Computed values

We ran CCSD(T)//ωB97X-D3(BJ) on the gas-phase DEA reaction SiH3(NSi2H6) + e⁻ → SiH2(NSi2H6)⁻ + H (remark: not checked against measurements) and found that its minimum energy thermochemically required for the reaction at 0 K is 2.14 eV. When a free-standing (011) film of 8 cation layers cut from monoclinic (P21/c) HfO2 (with 1 HCl taken up on each face per 37 Å² cell) is calculated with PBEsol on r²SCAN+rVV10 geometries (remark: not checked against measurements; sensitive to the arrangement of H), the magnitude of the vacuum-level offset between the two faces is 0.00 eV. We ran LAK ΔSCF on r²SCAN geometries on a Ga atom (with a share of the trapped electrons; neighbours O at 1.92, 1.97 and 1.98 Å; nearest metal Ga at 2.60 Å; 2.16 Å from the defect) at an O vacancy holding one H (charge -1; as H on metal; the missing O was bonded to 1 In, 1 Ga and 1 Zn; nearest metals Zn at 2.0 Å, In at 2.1 Å, Ga at 2.2 Å, Ga at 2.6 Å and Ga at 2.9 Å) in am-InGaZnO4 (remark: not checked against measurements; a learned potential made the glass; it may ionize in a larger cell; metals trap two of the electrons, and in HSE06 such forms are almost never as stable as charge +1; without the cell's charged background, about 0.2 eV higher per unit of positive charge) and found that its Ga 2p BE shift vs. mean Ga BE of the defect-free film is -0.69 eV. We ran PBEsol at r²SCAN's lattice on the (C(Si) + Li(i)) complex in low quartz (silica) (q = -1, point group C1) and found that its average C–O bond length over 2 bonds to the defect C is 1.345 Å. When diffusion of the Co self-interstitial along the Σ3 (112)[1-10] symmetric tilt grain boundary in fluorite CoSi2 is calculated with RPBE (remark: not checked against measurements; a path might leave an antisite behind), the activation energy for migration along [11-1] is 2.83 eV. When HfO2 in the tetragonal P42/nmc structure with Mg replacing 3.12% of the cations, charge-balanced by vacancies on 1.56% of the O sites (in-plane cell vectors of the polar phase's (001) plane scaled by +1% biaxial strain, own orientation of lowest energy, one special quasi-random Hf31MgO63 cell) is calculated with r²SCAN+rVV10 (remark: not checked against measurements; the tetragonal cell is distorted, and is tetragonal only on average), the one third of the trace of the optical dielectric tensor is 4.64. When an O atom (bonded to 1 In and 3 Zn; to 1 In and 2 Zn without the defect; 3.29 Å from the defect) at interstitial H (charge -1; as H on metal; nearest metals In at 1.9 Å, In at 1.9 Å, In at 2.8 Å, Zn at 3.0 Å and Zn at 3.2 Å) in amorphous In-Ga-Zn oxide (In:Ga:Zn = 5:1:6) is calculated with LAK on r²SCAN geometries (remark: such values missed their lab check; a learned potential made the glass; usually not the lowest form at this charge), the oxygen-17 quadrupolar coupling C_Q is 4.11 MHz. We ran ωB97M-V//ωB97X-D3(BJ) on cleavage of the SnH–vinyl bond upon electron attachment to the isolated molecule to give SnH and the C2H3⁻ anion (remark: not checked against measurements) and found that its minimum energy thermochemically required for the reaction at 0 K is 2.02 eV. When the (B(Mg) + H(i)) complex in periclase (magnesium oxide) (charge 0, C3v symmetry, atom: the defect's B, with 1 H, 3 O and 3 Mg as neighbours) is calculated with DFT-r2SCAN, the on-site force constant along the stiffest axis (all other atoms fixed) is 50.7 eV/Å², the second-largest eigenvalue of the single-atom Hessian (all other atoms frozen) is 17.5 eV/Å² and the smallest eigenvalue of the on-site force-constant matrix with all other atoms held fixed is 17.4 eV/Å². When an interstitial O2 molecule in amorphous In-Zn oxide (In:Zn = 5:1) (at a site beside a void where it rests at charge 0 as a triplet O2 molecule, with O bonded to no metal, and O bonded to no metal, Fermi level at the conduction band minimum, against O2 gas) is calculated with DFT-HSE06 (remark: a learned potential made the glass; not checked against measurements, and a related check on crystals missed; without dispersion; one site in one model; includes a lasting rearrangement of the glass), the defect formation energy E^f[X^q] for q = -2 is 0.79 eV. When Cl(C) in cubic diamond (carbon) (charge -1, spin 1, about C2v symmetry, nucleus: C with 4 C at 1.53 to 1.56 Å, 2.56 Å from the atom with the most spin, mean of 4 alike) is calculated with r²SCAN on HSE06 geometries, the Voronoi atomic spin population ρ is 0.012 electrons. When the reaction CH3CH2O* → CH3CHO* + H* on Mo(110) is calculated with r²SCAN+rVV10//rev-vdW-DF2 (remark: not checked against measurements), the reaction energy with each species adsorbed separately is -0.21 eV.